Relaxed structures from a DFT study of F at the coincidence interface of Ir(111) with N-terminated WC-type TaN(0001)

They can include metastable forms and reference structures, such as a clean host or a free molecule. Learned potentials proposed many of the starting structures, and made any amorphous part.

A slab (FIr92N52Ta39), relaxed in r2SCAN with the first 42 atoms held:
184
Lattice="10.8748 0 0 -5.4374 9.4178 0 0 0 33.91" pbc="T T F"
Ta 2.518 2.429 13.333
Ta 5.437 3.144 13.303
Ta 8.373 3.817 13.319
Ta 0.431 4.548 13.342
Ta 3.359 5.335 13.327
Ta 6.307 6.026 13.291
Ta -1.634 6.714 13.327
Ta -3.7 8.926 13.334
Ta 4.614 0.254 13.359
Ta 7.546 0.942 13.377
Ta -0.363 1.655 13.379
Ta 1.271 7.481 13.382
Ta 4.24 8.224 13.37
N 5.052 4.891 14.431
N -2.933 5.482 14.431
N 1.413 1.151 14.546
N 4.171 2.059 14.496
N 7.041 2.669 14.458
N -0.926 3.288 14.507
N 2.119 4.188 14.505
N -0.013 6.172 14.508
N 3.01 7.044 14.493
N 6.004 7.678 14.458
N -2.02 8.349 14.47
N 9.274 0.473 14.604
N 0.789 9.212 14.569
Ir 5.238 0.463 16.293
Ir -0.283 5.341 16.341
Ir 3.671 7.456 16.347
Ir 2.227 0.54 16.417
Ir 7.886 0.484 16.431
Ir 10.448 0.524 16.398
Ir 3.841 2.701 16.404
Ir 6.597 2.845 16.402
Ir -1.568 2.986 16.433
Ir 2.414 5.045 16.368
Ir 5.122 5.132 16.416
Ir -3.023 5.276 16.419
Ir 6.372 7.576 16.43
Ir -1.763 7.695 16.357
Ir 1.035 7.58 16.478
Ir 1.052 2.857 16.555
N 9.226 0.482 6.527
N 1.278 1.205 6.517
N 4.205 1.928 6.51
N 7.135 2.653 6.512
N -0.811 3.378 6.517
N 2.118 4.103 6.511
N 5.044 4.825 6.499
N -2.903 5.549 6.502
N 0.025 6.276 6.518
N 2.954 7.001 6.521
N 5.879 7.722 6.51
N -2.07 8.446 6.513
N 0.858 9.174 6.527
Ta 4.619 0.231 7.511
Ta 7.551 0.958 7.52
Ta -0.394 1.684 7.52
Ta 2.531 2.405 7.506
Ta 5.458 3.126 7.494
Ta 8.393 3.853 7.498
Ta 0.45 4.579 7.508
Ta 3.372 5.303 7.5
Ta 6.297 6.027 7.487
Ta -1.647 6.752 7.499
Ta 1.283 7.479 7.519
Ta 4.206 8.208 7.516
Ta -3.746 8.929 7.505
N 9.227 0.471 9.108
N 1.277 1.196 9.098
N 4.203 1.915 9.089
N 7.136 2.632 9.09
N -0.809 3.36 9.096
N 2.111 4.095 9.09
N 5.038 4.82 9.076
N -2.897 5.538 9.078
N 0.032 6.268 9.096
N 2.949 7.003 9.1
N 5.878 7.726 9.088
N -2.06 8.442 9.091
N 0.866 9.162 9.107
Ta 5.459 3.126 10.446
Ta 6.299 6.028 10.439
Ta 4.627 0.231 10.468
Ta 7.555 0.95 10.48
Ta -0.391 1.675 10.481
Ta 2.531 2.406 10.463
Ta 8.392 3.844 10.452
Ta 0.442 4.574 10.464
Ta 3.365 5.307 10.454
Ta -1.644 6.749 10.454
Ta 1.28 7.477 10.481
Ta 4.209 8.203 10.474
Ta -3.735 8.926 10.46
N 5.034 4.829 11.832
N -2.899 5.535 11.834
N 9.236 0.465 11.908
N 1.288 1.196 11.873
N 4.203 1.928 11.864
N 7.131 2.625 11.857
N -0.815 3.352 11.87
N 2.103 4.104 11.861
N 0.028 6.265 11.88
N 2.942 7.003 11.881
N 5.889 7.721 11.853
N -2.051 8.447 11.861
N 0.861 9.167 11.909
Ir 2.425 2.051 18.637
Ir 5.157 2.05 18.582
Ir 7.867 2.093 18.607
Ir 1.042 4.44 18.632
Ir 3.784 4.389 18.591
Ir 6.493 4.427 18.583
Ir -1.669 4.476 18.615
Ir 2.399 6.743 18.59
Ir -3.056 6.803 18.592
Ir -0.338 6.804 18.605
Ir 5.097 6.752 18.589
Ir -4.441 9.128 18.62
Ir -1.696 9.148 18.571
Ir 1.053 9.141 18.601
Ir 3.756 9.118 18.608
Ir -0.323 2.087 18.654
Ir 1.053 1.289 20.842
Ir 3.77 1.276 20.817
Ir 6.476 1.275 20.812
Ir 9.194 1.283 20.825
Ir 2.421 3.631 20.812
Ir 5.128 3.63 20.816
Ir 7.833 3.637 20.821
Ir -0.303 3.662 20.839
Ir -1.687 6.017 20.831
Ir 1.047 5.999 20.83
Ir 3.758 5.985 20.811
Ir 6.471 5.992 20.813
Ir 2.396 8.347 20.81
Ir 5.104 8.343 20.821
Ir -3.036 8.353 20.823
Ir -0.317 8.356 20.83
Ir 5.129 0.493 23.045
Ir 7.847 0.498 23.041
Ir 6.495 2.854 23.044
Ir 9.22 2.861 23.027
Ir 2.392 5.215 23.037
Ir 5.119 5.196 23.04
Ir 7.834 5.215 23.044
Ir 3.758 7.556 23.029
Ir 6.481 7.561 23.046
Ir 2.416 0.519 23.069
Ir 10.563 0.497 23.057
Ir 1.057 2.865 23.056
Ir 3.774 2.852 23.064
Ir -0.317 5.217 23.066
Ir -1.684 7.577 23.054
Ir 1.034 7.574 23.071
Ir -0.295 2.078 25.205
Ir 7.81 2.051 25.241
Ir -1.682 4.428 25.211
Ir 5.094 6.741 25.225
Ir -3.021 6.792 25.225
Ir 3.761 9.117 25.204
Ir -4.368 9.157 25.232
Ir 5.134 2.035 25.271
Ir 2.463 2.068 25.335
Ir 3.749 4.395 25.29
Ir 6.432 4.386 25.272
Ir 1.028 4.478 25.262
Ir -0.328 6.794 25.299
Ir 2.346 6.779 25.267
Ir -1.663 9.144 25.307
Ir 0.991 9.114 25.324
Ir 1.012 1.271 27.387
Ir 6.619 1.257 27.437
Ir 9.24 1.296 27.391
Ir -0.349 3.624 27.37
Ir 7.867 3.612 27.374
Ir 2.249 3.76 27.352
Ir -1.831 5.919 27.369
Ir 3.728 5.974 27.374
Ir 6.432 5.98 27.375
Ir -3.166 8.261 27.373
Ir 5.131 8.33 27.408
Ir 2.55 8.36 27.369
F 5.567 1.159 29.015

A slab (FIr92N52Ta39), relaxed in r2SCAN with the first 42 atoms held:
184
Lattice="10.8748 0 0 -5.4374 9.4178 0 0 0 33.91" pbc="T T F"
Ta 2.518 2.429 13.333
Ta 5.437 3.144 13.303
Ta 8.373 3.817 13.319
Ta 0.431 4.548 13.342
Ta 3.359 5.335 13.327
Ta 6.307 6.026 13.291
Ta -1.634 6.714 13.327
Ta -3.7 8.926 13.334
Ta 4.614 0.254 13.359
Ta 7.546 0.942 13.377
Ta -0.363 1.655 13.379
Ta 1.271 7.481 13.382
Ta 4.24 8.224 13.37
N 5.052 4.891 14.431
N -2.933 5.482 14.431
N 1.413 1.151 14.546
N 4.171 2.059 14.496
N 7.041 2.669 14.458
N -0.926 3.288 14.507
N 2.119 4.188 14.505
N -0.013 6.172 14.508
N 3.01 7.044 14.493
N 6.004 7.678 14.458
N -2.02 8.349 14.47
N 9.274 0.473 14.604
N 0.789 9.212 14.569
Ir 5.238 0.463 16.293
Ir -0.283 5.341 16.341
Ir 3.671 7.456 16.347
Ir 2.227 0.54 16.417
Ir 7.886 0.484 16.431
Ir 10.448 0.524 16.398
Ir 3.841 2.701 16.404
Ir 6.597 2.845 16.402
Ir -1.568 2.986 16.433
Ir 2.414 5.045 16.368
Ir 5.122 5.132 16.416
Ir -3.023 5.276 16.419
Ir 6.372 7.576 16.43
Ir -1.763 7.695 16.357
Ir 1.035 7.58 16.478
Ir 1.052 2.857 16.555
N 9.226 0.483 6.527
N 1.278 1.205 6.517
N 4.205 1.928 6.51
N 7.135 2.653 6.512
N -0.811 3.378 6.517
N 2.118 4.103 6.511
N 5.044 4.825 6.499
N -2.903 5.549 6.502
N 0.025 6.276 6.518
N 2.954 7.001 6.521
N 5.879 7.723 6.51
N -2.07 8.447 6.513
N 0.858 9.174 6.527
Ta 4.619 0.231 7.511
Ta 7.551 0.958 7.52
Ta -0.394 1.684 7.52
Ta 2.531 2.405 7.506
Ta 5.458 3.126 7.494
Ta 8.393 3.853 7.498
Ta 0.45 4.579 7.508
Ta 3.373 5.303 7.5
Ta 6.297 6.027 7.487
Ta -1.646 6.752 7.5
Ta 1.283 7.479 7.519
Ta 4.206 8.208 7.516
Ta -3.746 8.929 7.505
N 9.227 0.471 9.108
N 1.277 1.197 9.098
N 4.204 1.916 9.089
N 7.136 2.632 9.09
N -0.809 3.36 9.096
N 2.112 4.095 9.09
N 5.038 4.82 9.076
N -2.897 5.538 9.078
N 0.032 6.268 9.096
N 2.949 7.003 9.1
N 5.878 7.726 9.088
N -2.06 8.442 9.091
N 0.866 9.163 9.107
Ta 5.459 3.126 10.446
Ta 6.299 6.028 10.439
Ta 4.627 0.231 10.468
Ta 7.555 0.95 10.481
Ta -0.391 1.675 10.481
Ta 2.531 2.406 10.462
Ta 8.392 3.844 10.452
Ta 0.442 4.574 10.464
Ta 3.365 5.307 10.454
Ta -1.644 6.75 10.454
Ta 1.28 7.477 10.481
Ta 4.209 8.203 10.474
Ta -3.735 8.926 10.46
N 5.034 4.829 11.832
N -2.899 5.535 11.835
N 9.237 0.465 11.908
N 1.288 1.197 11.873
N 4.203 1.928 11.863
N 7.131 2.625 11.857
N -0.815 3.352 11.87
N 2.102 4.104 11.861
N 0.027 6.265 11.88
N 2.942 7.003 11.881
N 5.889 7.721 11.854
N -2.051 8.447 11.861
N 0.861 9.168 11.909
Ir 2.422 2.052 18.636
Ir 5.157 2.051 18.585
Ir 7.865 2.095 18.607
Ir 1.046 4.441 18.622
Ir 3.784 4.389 18.592
Ir 6.494 4.429 18.579
Ir -1.671 4.473 18.608
Ir 2.399 6.75 18.595
Ir -3.054 6.804 18.589
Ir -0.341 6.805 18.6
Ir 5.1 6.752 18.593
Ir -4.443 9.129 18.621
Ir -1.697 9.149 18.572
Ir 1.057 9.139 18.608
Ir 3.76 9.123 18.618
Ir -0.324 2.082 18.652
Ir 1.043 1.287 20.841
Ir 3.767 1.277 20.808
Ir 6.476 1.283 20.816
Ir 9.191 1.295 20.838
Ir 2.411 3.632 20.809
Ir 5.129 3.635 20.819
Ir 7.839 3.646 20.815
Ir -0.314 3.661 20.832
Ir -1.68 6.007 20.829
Ir 1.046 5.992 20.823
Ir 3.76 5.982 20.813
Ir 6.48 5.992 20.814
Ir -3.032 8.348 20.824
Ir 2.387 8.341 20.815
Ir 5.11 8.337 20.833
Ir -0.319 8.353 20.826
Ir 2.407 0.508 23.049
Ir 5.129 0.497 23.043
Ir 7.839 0.487 23.038
Ir 3.766 2.86 23.04
Ir 6.485 2.857 23.05
Ir 2.393 5.215 23.044
Ir 5.121 5.208 23.047
Ir 7.843 5.217 23.041
Ir 3.753 7.561 23.029
Ir 6.472 7.562 23.047
Ir 10.556 0.496 23.081
Ir 9.192 2.847 23.051
Ir 1.047 2.855 23.054
Ir -0.321 5.202 23.053
Ir -1.689 7.575 23.056
Ir 1.045 7.569 23.064
Ir -0.315 2.08 25.225
Ir 2.423 2.081 25.233
Ir 6.481 4.426 25.248
Ir -0.323 6.779 25.224
Ir -4.383 9.131 25.225
Ir 3.752 9.124 25.225
Ir 5.118 2.072 25.267
Ir 7.828 2.103 25.279
Ir 3.762 4.421 25.265
Ir -1.659 4.47 25.282
Ir 1.023 4.478 25.28
Ir -2.989 6.776 25.287
Ir 2.354 6.774 25.273
Ir 5.145 6.751 25.277
Ir -1.639 9.095 25.285
Ir 1.013 9.099 25.282
Ir 1.064 1.3 27.412
Ir 3.799 1.281 27.37
Ir 6.431 1.254 27.373
Ir 9.195 1.284 27.41
Ir -0.288 3.516 27.378
Ir 7.825 3.64 27.383
Ir 2.417 3.68 27.367
Ir 3.711 5.962 27.371
Ir 6.47 5.983 27.382
Ir 5.114 8.346 27.41
Ir -3.133 8.436 27.382
Ir 2.501 8.404 27.373
F 7.3 4.901 29.014

A slab (FIr92N52Ta39), relaxed in r2SCAN with the first 42 atoms held:
184
Lattice="10.8748 0 0 -5.4374 9.4178 0 0 0 33.91" pbc="T T F"
Ta 2.518 2.429 13.333
Ta 5.437 3.144 13.303
Ta 8.373 3.817 13.319
Ta 0.431 4.548 13.342
Ta 3.359 5.335 13.327
Ta 6.307 6.026 13.291
Ta -1.634 6.714 13.327
Ta -3.7 8.926 13.334
Ta 4.614 0.254 13.359
Ta 7.546 0.942 13.377
Ta -0.363 1.655 13.379
Ta 1.271 7.481 13.382
Ta 4.24 8.224 13.37
N 5.052 4.891 14.431
N -2.933 5.482 14.431
N 1.413 1.151 14.546
N 4.171 2.059 14.496
N 7.041 2.669 14.458
N -0.926 3.288 14.507
N 2.119 4.188 14.505
N -0.013 6.172 14.508
N 3.01 7.044 14.493
N 6.004 7.678 14.458
N -2.02 8.349 14.47
N 9.274 0.473 14.604
N 0.789 9.212 14.569
Ir 5.238 0.463 16.293
Ir -0.283 5.341 16.341
Ir 3.671 7.456 16.347
Ir 2.227 0.54 16.417
Ir 7.886 0.484 16.431
Ir 10.448 0.524 16.398
Ir 3.841 2.701 16.404
Ir 6.597 2.845 16.402
Ir -1.568 2.986 16.433
Ir 2.414 5.045 16.368
Ir 5.122 5.132 16.416
Ir -3.023 5.276 16.419
Ir 6.372 7.576 16.43
Ir -1.763 7.695 16.357
Ir 1.035 7.58 16.478
Ir 1.052 2.857 16.555
N 9.226 0.482 6.527
N 1.279 1.204 6.517
N 4.205 1.928 6.51
N 7.135 2.653 6.512
N -0.811 3.378 6.517
N 2.118 4.103 6.511
N 5.044 4.825 6.499
N -2.903 5.549 6.502
N 0.025 6.276 6.518
N 2.954 7.001 6.521
N 5.879 7.722 6.51
N -2.07 8.446 6.513
N 0.858 9.174 6.527
Ta 4.619 0.231 7.511
Ta 7.551 0.958 7.52
Ta -0.393 1.684 7.52
Ta 2.531 2.405 7.506
Ta 5.458 3.126 7.494
Ta 8.393 3.853 7.498
Ta 0.45 4.578 7.508
Ta 3.373 5.303 7.5
Ta 6.297 6.027 7.487
Ta -1.647 6.752 7.5
Ta 1.283 7.479 7.519
Ta 4.206 8.208 7.516
Ta -3.746 8.929 7.505
N 9.227 0.471 9.108
N 1.277 1.196 9.098
N 4.204 1.915 9.089
N 7.136 2.631 9.09
N -0.808 3.36 9.096
N 2.112 4.094 9.09
N 5.038 4.82 9.076
N -2.897 5.538 9.078
N 0.032 6.268 9.096
N 2.949 7.002 9.1
N 5.878 7.726 9.088
N -2.06 8.442 9.091
N 0.866 9.162 9.107
Ta 5.459 3.126 10.446
Ta 6.299 6.028 10.439
Ta 4.627 0.231 10.468
Ta 7.555 0.95 10.481
Ta -0.391 1.675 10.481
Ta 2.531 2.406 10.462
Ta 8.392 3.844 10.452
Ta 0.442 4.574 10.464
Ta 3.365 5.307 10.455
Ta -1.644 6.749 10.454
Ta 1.28 7.477 10.481
Ta 4.209 8.203 10.474
Ta -3.735 8.926 10.46
N 5.034 4.828 11.832
N -2.899 5.535 11.834
N 9.237 0.465 11.908
N 1.288 1.196 11.873
N 4.203 1.928 11.864
N 7.131 2.625 11.857
N -0.815 3.352 11.87
N 2.102 4.104 11.861
N 0.028 6.265 11.88
N 2.942 7.003 11.881
N 5.889 7.721 11.853
N -2.052 8.447 11.861
N 0.861 9.167 11.909
Ir 5.154 2.053 18.588
Ir 7.868 2.094 18.602
Ir 1.044 4.436 18.632
Ir 3.785 4.39 18.595
Ir 6.495 4.429 18.576
Ir -1.671 4.476 18.609
Ir 2.4 6.743 18.587
Ir -3.053 6.804 18.589
Ir -0.337 6.807 18.602
Ir 5.099 6.753 18.588
Ir -4.438 9.129 18.623
Ir -1.697 9.148 18.575
Ir 1.053 9.142 18.6
Ir 3.758 9.118 18.61
Ir 2.417 2.05 18.65
Ir -0.32 2.083 18.654
Ir 3.777 1.269 20.817
Ir 6.481 1.278 20.812
Ir 9.187 1.284 20.83
Ir 2.413 3.642 20.819
Ir 5.13 3.632 20.816
Ir 7.838 3.643 20.812
Ir -0.312 3.666 20.827
Ir -1.677 6.009 20.824
Ir 1.053 6 20.824
Ir 3.761 5.991 20.809
Ir 6.478 5.995 20.81
Ir -3.032 8.349 20.826
Ir 2.399 8.35 20.815
Ir 5.1 8.341 20.826
Ir -0.309 8.354 20.835
Ir 1.037 1.287 20.86
Ir 5.125 0.502 23.045
Ir 3.763 2.859 23.031
Ir 6.488 2.862 23.037
Ir 9.211 2.863 23.03
Ir 2.396 5.21 23.04
Ir 5.124 5.202 23.032
Ir 7.849 5.218 23.036
Ir 3.759 7.558 23.045
Ir 6.483 7.559 23.042
Ir 2.413 0.502 23.068
Ir 7.846 0.498 23.055
Ir 10.556 0.498 23.06
Ir 1.05 2.858 23.078
Ir -0.308 5.214 23.061
Ir -1.673 7.575 23.06
Ir 1.046 7.571 23.074
Ir -0.322 2.064 25.216
Ir 2.425 2.066 25.238
Ir -1.658 4.433 25.222
Ir 3.775 4.406 25.245
Ir 6.463 4.411 25.247
Ir -3.01 6.791 25.23
Ir -4.4 9.139 25.219
Ir 7.791 2.023 25.275
Ir 5.131 2.074 25.29
Ir 1.05 4.481 25.279
Ir -0.285 6.798 25.293
Ir 2.377 6.795 25.283
Ir 5.077 6.77 25.252
Ir -1.623 9.105 25.292
Ir 1.044 9.113 25.299
Ir 3.713 9.101 25.293
Ir 1.031 1.291 27.413
Ir 3.708 1.291 27.355
Ir 9.259 1.321 27.375
Ir 6.42 1.388 27.402
Ir -0.332 3.615 27.379
Ir 7.882 3.63 27.372
Ir 2.412 3.666 27.363
Ir 3.848 5.804 27.36
Ir -1.778 5.943 27.361
Ir 6.464 6.019 27.382
Ir -3.099 8.338 27.381
Ir 5.144 8.356 27.375
F 6.135 0.954 29.24

A slab (FIr93N52Ta39), relaxed in r2SCAN with the first 42 atoms held:
185
Lattice="10.8748 0 0 -5.4374 9.4178 0 0 0 33.91" pbc="T T F"
Ta 2.518 2.429 13.333
Ta 5.437 3.144 13.303
Ta 8.373 3.817 13.319
Ta 0.431 4.548 13.342
Ta 3.359 5.335 13.327
Ta 6.307 6.026 13.291
Ta -1.634 6.714 13.327
Ta -3.7 8.926 13.334
Ta 4.614 0.254 13.359
Ta 7.546 0.942 13.377
Ta -0.363 1.655 13.379
Ta 1.271 7.481 13.382
Ta 4.24 8.224 13.37
N 5.052 4.891 14.431
N -2.933 5.482 14.431
N 1.413 1.151 14.546
N 4.171 2.059 14.496
N 7.041 2.669 14.458
N -0.926 3.288 14.507
N 2.119 4.188 14.505
N -0.013 6.172 14.508
N 3.01 7.044 14.493
N 6.004 7.678 14.458
N -2.02 8.349 14.47
N 9.274 0.473 14.604
N 0.789 9.212 14.569
Ir 5.238 0.463 16.293
Ir -0.283 5.341 16.341
Ir 3.671 7.456 16.347
Ir 2.227 0.54 16.417
Ir 7.886 0.484 16.431
Ir 10.448 0.524 16.398
Ir 3.841 2.701 16.404
Ir 6.597 2.845 16.402
Ir -1.568 2.986 16.433
Ir 2.414 5.045 16.368
Ir 5.122 5.132 16.416
Ir -3.023 5.276 16.419
Ir 6.372 7.576 16.43
Ir -1.763 7.695 16.357
Ir 1.035 7.58 16.478
Ir 1.052 2.857 16.555
F 4.64 0.223 3.807
Ta 4.614 0.233 5.667
N 4.183 1.954 6.377
N -2.106 8.427 6.381
N 0.865 9.169 6.416
N 1.349 1.213 6.522
N 7.089 2.578 6.511
N 2.07 4.087 6.548
N 5.063 4.765 6.542
N -2.887 5.533 6.536
N -0.033 6.336 6.521
N 9.213 0.527 6.571
N -0.827 3.374 6.552
N 2.865 6.997 6.567
N 5.906 7.781 6.554
Ta -0.341 1.66 7.5
Ta 2.59 2.447 7.539
Ta 5.405 3.098 7.536
Ta 8.326 3.822 7.464
Ta 0.429 4.643 7.481
Ta 3.394 5.335 7.542
Ta 6.243 6.04 7.528
Ta -1.719 6.796 7.525
Ta 7.538 0.885 7.564
Ta 1.268 7.54 7.574
Ta 4.205 8.17 7.553
Ta -3.708 8.91 7.552
N 9.236 0.459 9.129
N 1.264 1.192 9.09
N 4.165 2.062 9.098
N 7.135 2.642 9.075
N -0.805 3.358 9.104
N 2.117 4.113 9.107
N 5.029 4.853 9.111
N -2.916 5.535 9.093
N 0.042 6.266 9.086
N 2.976 6.998 9.136
N 5.852 7.705 9.122
N -2.172 8.338 9.099
N 0.999 9.127 9.13
Ta 4.624 0.232 10.336
Ta 7.564 0.943 10.487
Ta -0.392 1.679 10.484
Ta 2.532 2.419 10.465
Ta 5.449 3.137 10.452
Ta 8.394 3.843 10.451
Ta 0.439 4.574 10.465
Ta 3.36 5.315 10.479
Ta 6.294 6.022 10.462
Ta -1.657 6.745 10.454
Ta 1.291 7.481 10.491
Ta 4.214 8.203 10.498
Ta -3.741 8.915 10.467
N 4.203 1.919 11.847
N 5.029 4.824 11.846
N -2.895 5.531 11.842
N -2.042 8.455 11.841
N 9.237 0.47 11.918
N 1.286 1.199 11.882
N 7.133 2.627 11.865
N -0.816 3.353 11.871
N 2.095 4.103 11.869
N 0.026 6.263 11.89
N 2.94 7.008 11.896
N 5.894 7.721 11.868
N 0.854 9.171 11.897
Ir 2.424 2.053 18.638
Ir 5.158 2.051 18.585
Ir 7.868 2.093 18.605
Ir 1.048 4.441 18.624
Ir 3.785 4.391 18.592
Ir 6.496 4.428 18.581
Ir -1.669 4.474 18.61
Ir 2.401 6.744 18.591
Ir -3.051 6.804 18.591
Ir -0.337 6.805 18.605
Ir 5.1 6.753 18.591
Ir -4.438 9.127 18.623
Ir -1.693 9.149 18.572
Ir 1.055 9.141 18.604
Ir 3.758 9.118 18.611
Ir -0.322 2.085 18.654
Ir 1.049 1.29 20.845
Ir 3.771 1.276 20.81
Ir 6.481 1.279 20.815
Ir 9.195 1.284 20.831
Ir 2.413 3.634 20.813
Ir 5.131 3.634 20.814
Ir 7.842 3.643 20.815
Ir -0.311 3.659 20.835
Ir -1.679 6.006 20.829
Ir 1.049 5.994 20.83
Ir 3.76 5.986 20.812
Ir 6.479 5.994 20.813
Ir -3.032 8.349 20.826
Ir 2.398 8.346 20.811
Ir 5.106 8.343 20.826
Ir -0.314 8.352 20.833
Ir 5.132 0.494 23.044
Ir 7.843 0.493 23.044
Ir 3.769 2.858 23.042
Ir 6.483 2.857 23.043
Ir 2.394 5.215 23.045
Ir 5.123 5.202 23.041
Ir 7.843 5.214 23.044
Ir 3.763 7.557 23.035
Ir 6.486 7.558 23.05
Ir 2.415 0.51 23.057
Ir 10.56 0.494 23.068
Ir 1.055 2.858 23.062
Ir 9.198 2.854 23.054
Ir -0.313 5.206 23.06
Ir -1.68 7.576 23.063
Ir 1.041 7.565 23.068
Ir -0.299 2.071 25.234
Ir 7.819 2.06 25.238
Ir -1.66 4.433 25.235
Ir -3.016 6.79 25.241
Ir 5.106 6.76 25.236
Ir -4.38 9.144 25.234
Ir 3.76 9.126 25.225
Ir 2.424 2.08 25.254
Ir 5.125 2.073 25.272
Ir 3.768 4.423 25.27
Ir 6.451 4.405 25.276
Ir 1.04 4.469 25.287
Ir -0.313 6.782 25.293
Ir 2.351 6.775 25.285
Ir -1.636 9.112 25.291
Ir 1.014 9.09 25.295
Ir 1.077 1.304 27.417
Ir 3.801 1.29 27.379
Ir 6.444 1.276 27.384
Ir 9.209 1.297 27.416
Ir -0.345 3.605 27.392
Ir 7.857 3.604 27.386
Ir 2.427 3.672 27.376
Ir -1.804 5.919 27.382
Ir 3.738 5.959 27.381
Ir 6.459 6.025 27.386
Ir -3.081 8.337 27.395
Ir 5.135 8.346 27.414
Ir 2.52 8.413 27.384

A slab (Ir93N52Ta39), relaxed in r2SCAN with the first 42 atoms held:
184
Lattice="10.8748 0 0 -5.4374 9.4178 0 0 0 33.91" pbc="T T F"
Ta 2.518 2.429 13.333
Ta 5.437 3.144 13.303
Ta 8.373 3.817 13.319
Ta 0.431 4.548 13.342
Ta 3.359 5.335 13.327
Ta 6.307 6.026 13.291
Ta -1.634 6.714 13.327
Ta -3.7 8.926 13.334
Ta 4.614 0.254 13.359
Ta 7.546 0.942 13.377
Ta -0.363 1.655 13.379
Ta 1.271 7.481 13.382
Ta 4.24 8.224 13.37
N 5.052 4.891 14.431
N -2.933 5.482 14.431
N 1.413 1.151 14.546
N 4.171 2.059 14.496
N 7.041 2.669 14.458
N -0.926 3.288 14.507
N 2.119 4.188 14.505
N -0.013 6.172 14.508
N 3.01 7.044 14.493
N 6.004 7.678 14.458
N -2.02 8.349 14.47
N 9.274 0.473 14.604
N 0.789 9.212 14.569
Ir 5.238 0.463 16.293
Ir -0.283 5.341 16.341
Ir 3.671 7.456 16.347
Ir 2.227 0.54 16.417
Ir 7.886 0.484 16.431
Ir 10.448 0.524 16.398
Ir 3.841 2.701 16.404
Ir 6.597 2.845 16.402
Ir -1.568 2.986 16.433
Ir 2.414 5.045 16.368
Ir 5.122 5.132 16.416
Ir -3.023 5.276 16.419
Ir 6.372 7.576 16.43
Ir -1.763 7.695 16.357
Ir 1.035 7.58 16.478
Ir 1.052 2.857 16.555
Ta 4.613 0.231 5.769
N 4.164 1.959 6.345
N -2.099 8.403 6.351
N 0.883 9.178 6.382
N 1.366 1.184 6.524
N 7.058 2.58 6.516
N 2.12 4.082 6.542
N 5.005 4.744 6.527
N -2.904 5.571 6.53
N -0.015 6.363 6.526
N 5.955 7.737 6.541
N 9.182 0.494 6.564
N -0.832 3.376 6.568
N 2.884 7.068 6.553
Ta -0.341 1.661 7.528
Ta 5.416 3.105 7.529
Ta 8.337 3.824 7.496
Ta 0.437 4.631 7.514
Ta 3.346 5.395 7.533
Ta 6.221 5.971 7.517
Ta -1.702 6.743 7.542
Ta 4.282 8.187 7.545
Ta -3.718 8.917 7.548
Ta 7.568 0.922 7.572
Ta 2.539 2.456 7.552
Ta 1.267 7.516 7.568
N 9.252 0.477 9.127
N 1.255 1.214 9.103
N 4.165 2.066 9.076
N 7.162 2.638 9.088
N -0.804 3.359 9.12
N 2.089 4.114 9.108
N 5.05 4.85 9.105
N -2.902 5.513 9.093
N 0.027 6.246 9.099
N 2.963 6.976 9.13
N 5.843 7.725 9.12
N -2.175 8.337 9.079
N 1.002 9.124 9.105
Ta 4.624 0.231 10.327
Ta 5.453 3.134 10.447
Ta 7.565 0.94 10.486
Ta -0.39 1.681 10.493
Ta 2.534 2.42 10.465
Ta 8.397 3.84 10.462
Ta 0.435 4.573 10.477
Ta 3.361 5.311 10.474
Ta 6.295 6.023 10.457
Ta -1.658 6.747 10.456
Ta 1.288 7.478 10.486
Ta 4.212 8.202 10.493
Ta -3.74 8.918 10.463
N 4.206 1.917 11.843
N 5.032 4.824 11.842
N -2.897 5.534 11.844
N -2.042 8.458 11.838
N 9.236 0.466 11.919
N 1.29 1.198 11.883
N 7.131 2.623 11.866
N -0.816 3.352 11.879
N 2.099 4.103 11.871
N 0.025 6.267 11.891
N 2.939 7.005 11.892
N 5.893 7.723 11.865
N 0.852 9.17 11.893
Ir 2.423 2.053 18.638
Ir 5.157 2.051 18.585
Ir 7.867 2.093 18.606
Ir 1.047 4.442 18.624
Ir 3.784 4.391 18.593
Ir 6.496 4.429 18.581
Ir -1.67 4.474 18.61
Ir 2.4 6.744 18.591
Ir -3.051 6.804 18.591
Ir -0.338 6.806 18.605
Ir 5.099 6.753 18.591
Ir -4.439 9.128 18.623
Ir -1.694 9.15 18.572
Ir 1.054 9.142 18.604
Ir 3.757 9.119 18.612
Ir -0.322 2.085 18.655
Ir 1.048 1.29 20.846
Ir 3.77 1.276 20.811
Ir 6.48 1.279 20.815
Ir 9.194 1.285 20.831
Ir 2.412 3.635 20.813
Ir 5.13 3.634 20.815
Ir 7.841 3.643 20.815
Ir -0.312 3.659 20.835
Ir -1.68 6.007 20.83
Ir 1.048 5.995 20.83
Ir 3.759 5.986 20.813
Ir 6.478 5.994 20.813
Ir -3.033 8.349 20.826
Ir 2.397 8.346 20.811
Ir 5.105 8.344 20.826
Ir -0.315 8.353 20.834
Ir 5.13 0.495 23.044
Ir 7.841 0.494 23.044
Ir 3.768 2.859 23.043
Ir 6.482 2.858 23.043
Ir 2.393 5.216 23.046
Ir 5.121 5.202 23.041
Ir 7.841 5.215 23.045
Ir 3.761 7.558 23.035
Ir 6.484 7.558 23.05
Ir 2.414 0.511 23.057
Ir 10.559 0.495 23.068
Ir 1.053 2.859 23.062
Ir 9.196 2.855 23.054
Ir -0.315 5.207 23.06
Ir -1.682 7.577 23.064
Ir 1.039 7.566 23.068
Ir -0.301 2.072 25.234
Ir 7.817 2.061 25.238
Ir -1.662 4.434 25.235
Ir -3.018 6.79 25.241
Ir 5.104 6.761 25.236
Ir -4.382 9.145 25.234
Ir 3.758 9.127 25.225
Ir 2.423 2.081 25.254
Ir 5.123 2.074 25.273
Ir 3.766 4.424 25.271
Ir 6.449 4.406 25.276
Ir 1.038 4.47 25.287
Ir -0.315 6.783 25.293
Ir 2.349 6.776 25.286
Ir -1.637 9.113 25.291
Ir 1.012 9.091 25.296
Ir 1.075 1.305 27.417
Ir 3.799 1.291 27.379
Ir 6.442 1.277 27.384
Ir 9.207 1.298 27.416
Ir -0.348 3.606 27.393
Ir 7.855 3.605 27.387
Ir 2.425 3.673 27.376
Ir -1.806 5.92 27.382
Ir 3.736 5.959 27.381
Ir 6.457 6.026 27.387
Ir -3.083 8.338 27.396
Ir 5.133 8.347 27.414
Ir 2.518 8.414 27.384
